Simulation summary

PCl3 adsorbed on α-cristobalite SiO2(101) with 2.4 OSiMe3 and 2.4 OH per nm², coverage 0.61 per nm², intact / r2SCAN+rVV10 (remark: not checked against measurements; distant slab atoms move, so it may depend on the cell's size; one of several forms of this termination) / ΔE_ads (negative means binding) -0.40 eV
atomic H adsorbed on chlorinated α-Al2O3(0001), with 5.1 terminal Cl and 5.1 bridging OH per nm², adsorbate density 0.73 nm^-2 / RPBE-D3//r2SCAN+rVV10 (remark: not checked against measurements) / ΔE_ads (negative means binding) -0.14 eV / E_ad referenced to 0.5 H2 2.15 eV
HF adsorbed on amorphous HfO2 with 6.7 F per nm², molecular adsorption, coverage 0.84 nm⁻² / rev-vdW-DF2//r2SCAN+rVV10 (remark: not checked against measurements; one small patch, and a learned potential made the glass; the surface is metastable, as it has a lower form; at best metastable, as a reacted form is lower in r2SCAN+rVV10; a bond of the surface opens) / ΔE_ads (negative means binding) -0.99 eV
HCOOH* on CO-precovered Rh(111), 9.9 CO nm⁻², 1.01 nm² surface supercell / RPBE//rev-vdW-DF2 (remark: the same calculation in rev-vdW-DF2 missed its lab check on clean surfaces) / binding energy to the surface (negative if bound) 0.23 eV
atomic Br adsorbed on Mo(110) precovered with 10.7 O per nm², 1.12 nm² cell / rev-vdW-DF2 (remark: this method missed its lab check on clean surfaces; the layer has a lower arrangement that the search missed) / binding energy to the surface (negative if bound) -3.62 eV / adsorption energy difference from the bare surface (positive if weaker) 0.44 eV
SiMe4 adsorbed on Si(111), with one H on each top Si atom, coverage 0.87 per nm², intact / ωB97M-V//r2SCAN+rVV10 (remark: not checked against measurements) / ΔE_ads (negative means binding) -0.34 eV
CO on 1 ML fcc-site H preadsorbed on Ru(0001), molecular adsorption, coverage 0.99 nm⁻² / r2SCAN+rVV10 (remark: not checked against measurements) / ΔE_ads (negative means binding) -0.90 eV
NF3 adsorbed on bare monoclinic ZrO2(-111), coverage 0.75 per nm², intact / ωB97M-V//r2SCAN+rVV10 (remark: not checked against measurements; at best metastable, as a reacted form is lower in r2SCAN+rVV10) / ΔE_ads (negative means binding) -0.47 eV
Mo(CO)6 on the bare (101) surface of anatase TiO2, molecular adsorption, coverage 0.86 nm⁻² / ωB97M-V//r2SCAN+rVV10 (remark: not checked against measurements) / ΔE_ads (negative means binding) -0.91 eV
SiH4 adsorbed on bare wurtzite ZnO(10-10), coverage 0.75 per nm², intact / HSE06-D3//r2SCAN+rVV10 (remark: not checked against measurements; at best metastable, as a reacted form is lower in r2SCAN+rVV10) / ΔE_ads (negative means binding) -0.56 eV
CO2 on Si-terminated NbSi2(10-12) / rev-vdW-DF2 (remark: this method missed its lab check; the surface itself rearranges; some starts fell apart, so it may be short-lived) / binding energy to the surface (negative if bound) -0.56 eV / E_form (ref. H2O(g), CH4(g), H2(g)) 1.42 eV
CH2CHNH2 on the Ni/Si-terminated NiSi(010) surface (b < a < c setting) / optB88-vdW//rev-vdW-DF2 (remark: the same calculation in rev-vdW-DF2 missed its lab check) / binding energy to the surface (negative if bound) -2.34 eV / E_form (ref. CH4(g), NH3(g), H2(g)) 0.42 eV